ωB97X-D3(BJ) predicts that the vapor-phase conversion of BBr3 and SiCl4 into BBr2Cl and SiBrCl3 by exchange of ligands has a d(B–Cl) of the new bond in the first product of 1.73 Å, a Mayer bond order of the first product's new boron–chlorine bond of 1.36, a net atomic charge of B in the first product by Hirshfeld partitioning of 0.11 e, a Si-Br distance (new bond, second product) of 2.18 Å, a Mayer bond order of the new Si-Br bond in the second product of 1.25 and a Hirshfeld atomic charge of Si in the second reaction product of 0.32 e.